Calculated properties

Cr8O21 [P1]
functional: r²SCAN+U
density: 3.07 g/cm³
energy above competing phases: 37 meV/atom

monoclinic Ge5Te6 [No. 12]
functional: r²SCAN
density: 6.19 g/cm³
energy above competing phases: 73 meV/atom
cohesive energy: 2.99 eV/atom
states at Fermi level: 0.56 per eV per atom

tetragonal Sr-Au-Sn compound Sr2Au2Sn [No. 127]
functional: r²SCAN
density: 8.27 g/cm³
energy above competing phases: 68 meV/atom
cohesive energy: 3.49 eV/atom
states at Fermi level: 0.40 per eV per atom

monoclinic SrLaMnNbO6 [No. 4]
functional: r²SCAN
density: 5.93 g/cm³
energy above competing phases: -25 meV/atom
cohesive energy: 6.35 eV/atom

orthorhombic Na2SrCl4 (sodium strontium chloride) [No. 63]
functional: r²SCAN
density: 2.63 g/cm³
energy above competing phases: 26 meV/atom
cohesive energy: 3.70 eV/atom

rhombohedral Cu3Mg2SbO6 [No. 167]
functional: r²SCAN
density: 5.34 g/cm³
energy above competing phases: -23 meV/atom
cohesive energy: 4.59 eV/atom

monoclinic BiScTe3 (bismuth scandium telluride) [No. 10]
functional: r²SCAN+rVV10
density: 6.47 g/cm³
energy above competing phases: 39 meV/atom
cohesive energy: 3.67 eV/atom

garnet-type Sr3La2Ge3O12
functional: r²SCAN
density: 5.24 g/cm³
cohesive energy: 5.77 eV/atom

sulvanite-type Cu3TaSe4 [P-43m]
functional: r²SCAN
density: 6.27 g/cm³
energy above competing phases: -90 meV/atom
cohesive energy: 4.32 eV/atom

monoclinic YSb3Se6 [No. 11], no spin
functional: r²SCAN+rVV10
density: 5.40 g/cm³
cohesive energy: 3.63 eV/atom

Ag2HgSiSe2S2 [C2]
functional: r²SCAN
density: 5.80 g/cm³
energy above competing phases: 37 meV/atom
cohesive energy: 3.09 eV/atom

monoclinic holmium oxysulfate (Ho2O2(SO4)) [No. 15]
functional: r²SCAN+rVV10
density: 7.40 g/cm³
energy above competing phases: -77 meV/atom

Ti2ZnIn [P4/mmm]
functional: r²SCAN
density: 6.60 g/cm³
energy above competing phases: -14 meV/atom
cohesive energy: 3.59 eV/atom
states at Fermi level: 0.26 per eV per atom

SnSe2 [Fd-3m]
functional: r²SCAN
density: 5.62 g/cm³
energy above competing phases: 6 meV/atom
cohesive energy: 3.19 eV/atom
expt.: SnSe2 (P-3m1): cohesive energy 3.03 eV per atom (heats of formation); SnSe2 (trigonal, P-3m1): density 6.01 g/cm³

tetragonal Ca2AlO4 (calcium aluminum oxide) [No. 139]
functional: r²SCAN
density: 3.55 g/cm³
energy above competing phases: 83 meV/atom
cohesive energy: 5.69 eV/atom
states at Fermi level: 0.39 per eV per atom

tetragonal Ga2GeTe [No. 122]
functional: r²SCAN+rVV10
density: 5.39 g/cm³
energy above competing phases: -15 meV/atom
cohesive energy: 3.38 eV/atom